{"formula": "Pb6SeS2Br6", "sg": "C2/m", "xc": "rev-vdW-DF2", "remark": "doubtful: it relaxed to a cell whose proportions differ from the given one's by over 8%", "enthalpy of formation [eV per atom]": -0.93}
{"formula": "YScAu2Ge2", "sg": "P3m1", "xc": "PET-MAD-S 1.6 (machine-learned potential)", "enthalpy of formation [eV per atom]": -0.85}